| formula | space group | system | theory | remark | result |
|---|---|---|---|---|---|
| orthorhombic Mo3WSe8 | Pmm2 | +1.5% (010) biaxial strain | CHGNet 0.3.0+D3(BJ) (machine-learned potential) | - | strain-induced change in total energy 4.932 meV atom⁻¹; mean in-plane stress σ_∥ (positive = tensile) 2.629 GPa |
| monoclinic In3Ga3N4As2 | Cm | +3% (001) biaxial strain | PBEsol | doubtful | strain-induced change in total energy 11.27 meV atom⁻¹ |
| D022 titanium trialuminide | - | -3% (001) biaxial strain | EAM (force field) | doubtful: it relaxed to a cell whose proportions differ from the given one's by over 8% | strain-induced change in total energy 17.03 meV atom⁻¹; mean in-plane stress σ_∥ (positive = tensile) -5.811 GPa |
| tetragonal In2PAs | P-4m2 | uniaxially strained by +1.5% along [001] | PET-OMAD-S (machine-learned potential) | - | strain-induced change in total energy 0.900 meV atom⁻¹; uniaxial normal stress (compression negative) 0.752 GPa |
| tetragonal barium iron tantalate | P4/mmm | [001], [110] shear strain component = +3% | PET-OMat-S (machine-learned potential) | - | strain-induced change in total energy 3.809 meV atom⁻¹; shearing stress 2.919 GPa |
| SrHfO3 | P4/mbm | -1.5% uniaxial strain along [110] | PBEsol | - | strain-induced change in total energy 2.896 meV atom⁻¹; uniaxial normal stress (compression negative) -4.397 GPa |
| Hf7V | P-6m2 | -1% biaxial strain in the (0001) plane | PBEsol | doubtful | strain-induced change in total energy 2.446 meV atom⁻¹; mean in-plane stress σ_∥ (positive = tensile) -1.908 GPa |
| monoclinic Pd3HgCd3Sn | Pm | +2% (100) biaxial strain | PBE | doubtful | strain-induced change in total energy 6.467 meV atom⁻¹ |
| tetragonal TaW6 | I4/mmm | (001) in-plane biaxial strain of +1.5%, no out-of-plane cell relaxation | GFN1-xTB (tight binding) | - | strain-induced change in total energy 15.44 meV atom⁻¹; mean in-plane stress σ_∥ (positive = tensile) 9.318 GPa |
| monoclinic CuGaBr4 | C2/m | +1% strain along [010], no Poisson relaxation | SevenNet-l3i5+D3(BJ) (machine-learned potential) | - | strain-induced change in total energy 0.513 meV atom⁻¹; uniaxial normal stress (compression negative) 0.641 GPa |
| monoclinic LSO | P21/c | -0.75% (001) biaxial strain | PET-OMat-S (machine-learned potential) | - | strain-induced change in total energy 1.447 meV atom⁻¹; mean in-plane stress σ_∥ (positive = tensile) -2.519 GPa |
| wurtzite zinc selenide | - | -1% (0001) biaxial strain | Stillinger-Weber (force field) | - | strain-induced change in total energy 1.579 meV atom⁻¹; mean in-plane stress σ_∥ (positive = tensile) -1.107 GPa |
| FeCoPtNi | Pmmm | -1.6% biaxial strain in the (001) plane | SevenNet-l3i5 (machine-learned potential) | - | strain-induced change in total energy 6.266 meV atom⁻¹; mean in-plane stress σ_∥ (positive = tensile) -5.269 GPa |
| trigonal InGaSb2 | P3m1 | uniaxially strained by -2% along [11-20] | PET-OMAD-S (machine-learned potential) | - | strain-induced change in total energy 2.267 meV atom⁻¹; uniaxial normal stress (compression negative) -1.175 GPa |
| Sn3PtS8 | R-3m | -0.8% biaxial strain in the (0001) plane | PET-OMAD-S (machine-learned potential) | - | strain-induced change in total energy 0.764 meV atom⁻¹; mean in-plane stress σ_∥ (positive = tensile) -0.674 GPa |
| 4H-silicon carbide | - | +3.6% (0001) biaxial strain | PET-OMAD-S (machine-learned potential) | - | strain-induced change in total energy 44.55 meV atom⁻¹; mean in-plane stress σ_∥ (positive = tensile) 17.81 GPa |
| orthorhombic CsNbWO6 | Imma | +1.5% (100) biaxial strain | PBEsol | - | strain-induced change in total energy 5.214 meV atom⁻¹; mean in-plane stress σ_∥ (positive = tensile) 3.829 GPa |
| tetragonal CrNi3Tl2Se4 | P-4m2 | uniaxially strained by +0.5% along [001] | SevenNet-0 (machine-learned potential) | doubtful: it relaxed to a cell whose proportions differ from the given one's by over 8% | strain-induced change in total energy 0.035 meV atom⁻¹; uniaxial normal stress (compression negative) 0.106 GPa |
| rhombohedral MgScAlO4 | R3m | +1.5% (0001) biaxial strain | PBE | - | strain-induced change in total energy 4.215 meV atom⁻¹; mean in-plane stress σ_∥ (positive = tensile) 4.113 GPa |
| hexagonal TaWCo6 | P-6m2 | -1% (10-10) biaxial strain | EAM (force field) | - | strain-induced change in total energy -1.598 meV atom⁻¹; mean in-plane stress σ_∥ (positive = tensile) 1.577 GPa |
| rhombohedral zinc germanium nitride | R3m | -1.6% (0001) biaxial strain | LDA | - | strain-induced change in total energy 7.322 meV atom⁻¹; mean in-plane stress σ_∥ (positive = tensile) -6.497 GPa |
| beta-quartz silica | - | -1.2% (10-10) biaxial strain | SevenNet-0 (machine-learned potential) | - | strain-induced change in total energy 2.584 meV atom⁻¹; mean in-plane stress σ_∥ (positive = tensile) -2.463 GPa |
| hexagonal MoSeTe | P-6m2 | +2.25% (0001) biaxial strain | LDA | - | strain-induced change in total energy 13.17 meV atom⁻¹; mean in-plane stress σ_∥ (positive = tensile) 4.084 GPa |
| hexagonal TbCuIn | P-62m | (0001) in-plane biaxial strain of -2.25%, no out-of-plane cell relaxation | PET-OMat-S (machine-learned potential) | - | strain-induced change in total energy 12.54 meV atom⁻¹; mean in-plane stress σ_∥ (positive = tensile) -4.296 GPa |
| monoclinic TaNbO5 | P21/m | [001], [010] shear strain component = +0.75% | PBEsol | - | strain-induced change in total energy 0.050 meV atom⁻¹; shearing stress 0.155 GPa |
| orthorhombic CdHg2ZnTe4 | Pmm2 | uniaxially strained by -2.4% along [001] | Stillinger-Weber (force field) | - | strain-induced change in total energy 2.095 meV atom⁻¹; uniaxial normal stress (compression negative) -0.851 GPa |
| InGaAsSb | Pmm2 | +1.2% biaxial strain in the (100) plane | PET-MAD-S 1.6 (machine-learned potential) | - | strain-induced change in total energy 2.586 meV atom⁻¹; mean in-plane stress σ_∥ (positive = tensile) 1.211 GPa |
| rhombohedral Ge3Si | R3m | -3% (10-10) biaxial strain | Tersoff (force field) | - | strain-induced change in total energy 23.47 meV atom⁻¹; mean in-plane stress σ_∥ (positive = tensile) -5.967 GPa |
| trigonal CdHgS2 | P3m1 | uniaxially strained by +2% along [11-20] | PBEsol | - | strain-induced change in total energy 1.418 meV atom⁻¹; uniaxial normal stress (compression negative) 0.947 GPa |
| tetragonal Pt2Cu3Al5 | P4/mmm | (001) in-plane biaxial strain of +1.5%, no out-of-plane cell relaxation | PBE | - | strain-induced change in total energy 5.153 meV atom⁻¹; mean in-plane stress σ_∥ (positive = tensile) 3.610 GPa |
| monoclinic Hf2ZrTi2N5 | Cm | +2.4% (010) biaxial strain | PET-OMat-S (machine-learned potential) | - | strain-induced change in total energy 19.40 meV atom⁻¹; mean in-plane stress σ_∥ (positive = tensile) 10.99 GPa |
| rutile magnesium fluoride | - | +1.6% strain along [110], no Poisson relaxation | PET-OMAD-S (machine-learned potential) | - | strain-induced change in total energy 1.733 meV atom⁻¹; uniaxial normal stress (compression negative) 3.063 GPa |